Q: What does r²SCAN give for Mg<sub>3</sub>Rh<sub>2</sub>Pt (space group Cmmm)?
A: The elastic stiffness C44 is 83.8 GPa, the elastic stiffness C55 is 84.1 GPa and the elastic stiffness C66 is 53.6 GPa.

Task: estimate the r²SCAN result for PrGdCu<sub>2</sub>O<sub>2</sub>Se<sub>2</sub> (space group P4mm).
Answer: in-plane (ab) hole effective mass 0.68 m_0 and c-axis hole effective mass 3.5 m_0

Q: What does r2SCAN+rVV10 give for AgSe<sub>4</sub> (space group P2<sub>1</sub>/c)?
A: The interband part of Im ε(ω) at a photon energy of 0.5 eV is 25, the interband part of Im ε(ω) at a photon energy of 0.75 eV is 39, the interband part of Im ε(ω) at a photon energy of 1 eV is 25, the interband part of Im ε(ω) at a photon energy of 1.25 eV is 16, the interband part of Im ε(ω) at a photon energy of 1.5 eV is 16 and the interband part of Im ε(ω) at a photon energy of 2 eV is 11.

Task: estimate the r²SCAN result for HfFePdAl (space group F-43m).
Answer: mean atoms-in-molecules (AIM) charge on Hf 1.54 e, mean atoms-in-molecules (AIM) charge on Fe -0.87 e, mean atoms-in-molecules (AIM) charge on Pd -1.84 e and mean atoms-in-molecules (AIM) charge on Al 1.16 e

Task: estimate the r²SCAN result for Sr<sub>2</sub>MgIn<sub>7</sub> (space group P-4m2).
Answer: avg. Bader vol. (Sr) 22.6 Å³, avg. Bader vol. (Mg) 9.3 Å³ and avg. Bader vol. (In) 32.9 Å³

Task: estimate the r²SCAN result for CaAu<sub>6</sub>Zn<sub>3</sub> (space group P1).
Answer: calculated E<sub>g</sub> (with SOC) 0.00 eV

Q: What does r2SCAN+rVV10 give for LiTl<sub>3</sub>Te<sub>2</sub>Se<sub>6</sub> (space group C2/m)?
A: The CBM effective mass is 0.15 m_0.

Q: What does r2SCAN+rVV10 give for Ba<sub>3</sub>In<sub>2</sub>I<sub>8</sub> (space group C2/m)?
A: The cell volume per atom is 50.1 Å³/atom.